First-principles data

crystal & space group & case & functional & result \\
\hline
keithconnite (Pd₂₀Te₇) & - & Cu at the Pd position (Cu_Pd) (site 3 of 4), site fraction 1/20 & r2SCAN+rVV10 & average DOS within approximately ±0.4 eV of the Fermi level 0.425 states/eV per atom \\
infinite-layer CuO₂Sr & P4/mmm, No. 123 & Ca at the Sr position (Ca_Sr), site fraction 1/8 & optB88-vdW & average DOS within approximately ±0.4 eV of the Fermi level 0.195 states/eV per atom \\
As₄Ca₂NiPd & Pm, No. 6 & - & DFT (LDA) & average DOS within approximately ±0.4 eV of the Fermi level 0.389 states/eV per atom \\
Pd₂Pt₅Y & Pbam, No. 55 & Au at the Pd position (Au_Pd), site fraction 1/8 & DFT-PBEsol & average DOS within approximately ±0.4 eV of the Fermi level 1.007 states/eV per atom \\
Ag₂Co₃CuNi₆Sn₄ & Cm, No. 8 & - & DFT-r2SCAN & average DOS within approximately ±0.4 eV of the Fermi level 0.649 states/eV per atom; spin polarisation near the Fermi level -26.06 %; maximum atom-resolved spin moment 1.770 μ_B \\
CMgSbSc₂ & P4/mmm, No. 123 & - & WC & average DOS within approximately ±0.4 eV of the Fermi level 0.480 states/eV per atom \\
BaFe₄Sb₁₂ & Im3̄, No. 204 & - & DFT (LDA) & average DOS within approximately ±0.4 eV of the Fermi level 0.810 states/eV per atom; spin polarisation near the Fermi level -42.51 %; maximum atom-resolved spin moment 0.489 μ_B \\
NiCu4 & I4/mmm & neutral Cu vacancy (next to 8 Cu and 4 Ni), 25-atom cell & DFT (LDA) & average DOS within approximately ±0.4 eV of the Fermi level 0.696 states/eV per atom \\
PSb₅Y₆ & C2/m, No. 12 & - & DFT-PBEsol & average DOS within approximately ±0.4 eV of the Fermi level 0.180 states/eV per atom \\
Ge₄Ni₄Pd₃ & Imm2, No. 44 & - & DFT-HSE06 & average DOS within approximately ±0.4 eV of the Fermi level 0.274 states/eV per atom \\
La2AsSe & Pmmn & Ge substituting for As, 1 in 8 & r2SCAN+D3(BJ) & average DOS within approximately ±0.4 eV of the Fermi level 0.368 states/eV per atom \\
CaS₂Y & P6₃/mmc, No. 194 & - & DFT-PBEsol & average DOS within approximately ±0.4 eV of the Fermi level 0.334 states/eV per atom \\